{"compound": "removal of a neutral SiH3O fragment from SiH2(OSiH3)⁺ in vacuum to leave SiH2⁺", "method": "ωB97M-V//ωB97X-D3(BJ)", "remark": "not checked against measurements", "D(0 K) [eV]": 6.42}
{"compound": "HfSb", "space_group": "No. 63", "system": "r²SCAN geometry, a < b < c setting", "method": "r2SCAN+SOC + Boltzmann transport with a constant mean free path", "remark": "not checked against measurements", "transverse ordinary magnetoresistance Δρ/ρ0 (three-axis mean, B × mean free path = 100 T·nm) [%]": 2.4, "transverse ordinary magnetoresistance Δρ/ρ0 (three-axis mean, B × mean free path = 1000 T·nm) [%]": 70, "orbital Δρ∥/ρ0 averaged over three axes at Bℓ = 100 T·nm [%]": 0.32, "orbital Δρ∥/ρ0 averaged over three axes at Bℓ = 1000 T·nm [%]": 6.3}
{"compound": "α-cristobalite SiO2(101) with 4.9 Q³ silanols/nm²", "system": "surface O atom (bonded to H and Si, and to Ta of the adsorbate; level with the adsorbate-free surface's top heavy atom) beside the adsorbed product of the step O-TaCl4* + H2O → O-TaCl3(OH)* + HCl (earlier: TaCl5 binds at O-H and loses Cl as HCl), coverage 0.61 × 10¹⁴ cm⁻²", "method": "HSE06 ΔSCF on r2SCAN+rVV10 geometries", "remark": "its lab check passed, but had no case like this; the product may have lower forms", "O 1s core ionization energy (relative to the vacuum level of the surface with no adsorbate, calibrated using one experimental peak) [eV]": 539.62, "O 1s binding energy shift relative to the substrate peak [eV]": 1.67}
{"compound": "2H-MoS2", "system": "Hf_Mo", "method": "DD-RSH-CAM", "most positive stable charge state [e]": 0.00, "lowest stable net charge [e]": -2}
{"compound": "surface decomposition of SiH2I* to SiH2* + I* on the Si termination of NiSi2(111)", "method": "harmonic transition-state theory on rev-vdW-DF2", "remark": "this method missed its lab check on barriers; no saddle, as the path falls straight to the products", "log10 k_fwd (s⁻¹) at 200 °C": 8.0, "log10 k_fwd (s⁻¹) at 300 °C": 8.7, "log10 k_fwd (s⁻¹) at 400 °C": 9.2, "log10 of the reverse reaction rate per site in s⁻¹ at unit coverages and 300 °C": 7.5}
{"compound": "bare Ru(0001)", "system": "trimethoxy(propyl)silane adsorbed, 1.01 nm² cell", "method": "r2SCAN+rVV10", "adsorption-induced change in cell dipole moment, positive with the positive end outward [e Å]": 0.88, "work function change upon adsorption [eV]": -1.59, "shift in the adsorption energy due to zero-point vibrations [eV]": 0.01, "entropy of adsorption in the harmonic approximation at 250 °C and 1 bar [J/(mol K)]": -233}
{"compound": "NH2/OH/NH-terminated amorphous Si2N2O (1.7, 3.4 and 3.4 groups/nm², respectively)", "system": "reaction N-H* + Si2H6 → N-SiH2(SiH3)* + H2, 1.18 nm² periodic slab model", "method": "ωB97M-V//r2SCAN+rVV10", "remark": "not checked against measurements; its edge-sharing tetrahedra may be unusually reactive; one patch of a glass that a learned potential made; the slab has a lower form", "reaction energy from the separated reactants to the adsorbed products [eV]": -0.46, "ΔE, separated reactants → separated products [eV]": -0.45}
{"compound": "pristine Mo(110)", "system": "Al atom (in C2H6Al; bonded to 2 C, and to 3 Mo of the surface) of the adsorbed product of the step AlMe3 → AlMe2* + Me*, coverage 0.89 × 10¹⁴ cm⁻²", "method": "PBEsol ΔSCF on r2SCAN+rVV10 geometries", "remark": "not checked against measurements; the product may have lower forms", "core-level Al 2p3/2 binding-energy shift (relative to Al bonded to 3 C in gaseous AlMe3, after adding the adsorbate-free surface's work function) [eV]": -2.31}